Computed values

At the r2SCAN+rVV10 level, Mo1 O6 Sb2 [#42] shows a formation energy per atom of -1.76 eV per atom.

According to r2SCAN linear response, Mn2 Se5 Th1 Tl2 [#12] (transition: Néel) has a Curie-Weiss temperature from linear response of -299 K, a spin-wave bandwidth (linear response) of 32 meV and a magnon velocity v_m calculated by the linear-response method of 14.9 km s⁻¹.